{"compound": "AlGaN2", "space_group": "P3m1", "system": "neutral N self-interstitial (N(i)), relative to the pure elements, supercell of 48 atoms", "method": "GGA-PBEsol", "defect formation enthalpy ΔHf [eV]": 4.6}
{"compound": "MnSi4V", "space_group": "C2/m", "method": "MACE-MPA-0 (machine-learned potential)", "E_form [eV atom⁻¹]": -0.4}
{"compound": "Ni3Sn4(001) surface", "space_group": "C2/m", "system": "slab thickness = 15.0 Å", "method": "GGA-PBEsol", "work function φ [eV]": 4.4}
{"compound": "monazite-type CrO4Sr", "method": "GGA-PBEsol", "E_form [eV atom⁻¹]": -2.5, "measured": "formation enthalpy -1435 kJ/mol (monoclinic)"}
{"compound": "HgTe2Zn", "space_group": "P3m1", "system": "neutral Hg vacancy (V(Hg)), supercell size: 36 atoms", "method": "PBE+D4", "computed widest band gap in the vicinity of the Fermi level [eV]": 0.305, "computed HOMO-LUMO gap [eV]": 0.000}
{"compound": "L21 Au2InLu", "system": "Ag atom occupying an Au lattice site (Ag(Au)), 1 in every 16 substituted", "method": "r²SCAN", "a [Å]": 6.864, "⟨dNN⟩ (dopant site, 8-fold coordination) [Å]": 3.006, "lattice volume change on a per-atom basis [%]": 0.055}
{"compound": "HfWN2O2", "space_group": "Pc", "system": "(010) surface, 5.0 Å film", "method": "GGA-PBEsol", "mean nearest-neighbour (NN) spacing [Å]": 1.901, "film thickness t from the outermost nuclear positions [Å]": 4.482, "shortest nearest-neighbor distance [Å]": 1.765}
{"compound": "FeNiPt", "space_group": "P3m1", "method": "SevenNet-l3i5 (machine-learned potential)", "elastic modulus C44 [GPa]": 35.08, "VRH Poisson's ratio": 0.371, "vL (polycrystal) [km s⁻¹]": 4.504, "S-wave velocity of the polycrystalline material [km s⁻¹]": 2.040, "Debye temperature from elastic wave velocities [K]": 293.9}
{"compound": "InTe", "space_group": "I4/mcm", "system": "(101) surface, 8.1 Å film", "method": "WC", "electron affinity (EA) [eV]": 4.0}
{"compound": "rammelsbergite (As2Ni)", "space_group": "Pnnm", "system": "(100) facet, slab thickness = 4.7 Å", "method": "GGA-PBEsol", "computed VBM–CBM gap [eV]": 0.0, "measured": "bulk As2Ni (β, rammelsbergite, marcasite type, Pnnm): band gap 0.05 eV (ceramic, thermal gap, approximate, from data at 400-500 K, resistivity vs temperature)"}
{"compound": "CdMgSSe(11-20) surface", "space_group": "P3m1", "system": "slab thickness = 4.2 Å", "method": "HSE06@PBE", "computed direct gap Eg,dir [eV]": 3.719}
{"compound": "AgAl3", "space_group": "C2/m", "method": "GGA-PBE", "a [Å]": 9.676, "b [Å]": 2.855, "unit cell dimension c [Å]": 4.968}
{"compound": "Ge2Si", "space_group": "P3m1", "system": "Ga atom occupying a Si lattice site (Ga(Si)) (next to 4 Si), 25% Ga doping", "method": "GGA-PBEsol", "computed HOMO-LUMO gap [eV]": 0.000}
{"compound": "GaIn5SSe5", "space_group": "Cm", "system": "sheet, 1L", "method": "PBE+D3(BJ)", "remark": "doubtful", "electron affinity (EA) [eV]": 4.2}
{"compound": "MgO3Zn2(001) surface", "space_group": "Immm", "system": "slab thickness = 18.0 Å", "method": "rigid-ion Morse (force field)", "specific surface energy [J/m2]": 2.0}
{"compound": "C2SiW", "space_group": "Pmn2_1", "method": "MACE-MPA-0 (machine-learned potential)", "remark": "without LO-TO splitting", "highest Γ-point phonon frequency [cm⁻¹]": 669}
{"compound": "L12 Au3Pd", "space_group": "Pm-3m", "method": "r²SCAN", "electronic density of states near the Fermi level (within about 0.4 eV) [states/eV per atom]": 0.333, "ΔH_mix from the Fm-3m end members Pd and Au [meV per atom]": -91.00}
{"compound": "CGeSi2", "space_group": "P-4m2", "system": "neutral C vacancy (V(C)), -1% biaxial strain in the (001) plane of the ordered structure, 32-atom supercell, referenced to the pure elements", "method": "GGA-PBEsol", "remark": "doubtful: it includes the strain energy of another functional's geometry", "defect formation enthalpy ΔHf [eV]": 0.2}
{"compound": "Fe2CoPd", "space_group": "P4/mmm", "system": "(110) surface, 7.6 Å film", "method": "GGA-PBEsol", "specific surface energy [J/m2]": 2.4}
{"compound": "ZnSiN2", "space_group": "P3m1", "system": "In substituting for Zn, 1 in 9", "method": "HSE", "remark": "doubtful", "net μ_spin per cell [Bohr magnetons]": 0.000, "largest atomic spin magnetic moment [Bohr magnetons]": 0.000}
{"compound": "AlGa5N6", "space_group": "P31m", "system": "C atom occupying a N lattice site (C(N)) (site 1 of 3), 5.56% C doping", "method": "GGA-PBE", "remark": "doubtful: the moment doesn't fit the electron count, so bands are partly filled on this k-mesh", "net μ_spin per cell [Bohr magnetons]": 0.847, "largest atomic spin magnetic moment [Bohr magnetons]": 0.298}
{"compound": "rock salt NZr(110) surface", "space_group": "Fm-3m", "system": "slab thickness = 9.7 Å", "method": "WC", "electronic density of states near the Fermi level (within about 0.2 eV) [states/eV per atom]": 0.343}
{"compound": "B2 MgAg", "space_group": "Pm-3m", "method": "DFT-LDA", "B0 [GPa]": 82, "measured": "bulk modulus 67.6 GPa (beta', single crystal, 150 K, from single-crystal elastic constants)"}
{"compound": "Ge3SiSn2", "space_group": "P3m1", "system": "Ga atom occupying a Sn lattice site (Ga(Sn)) (site 2 of 2), 1 in every 8 substituted", "method": "PET-OMat-S (machine-learned potential)", "energy of substitution [eV]": -0.1}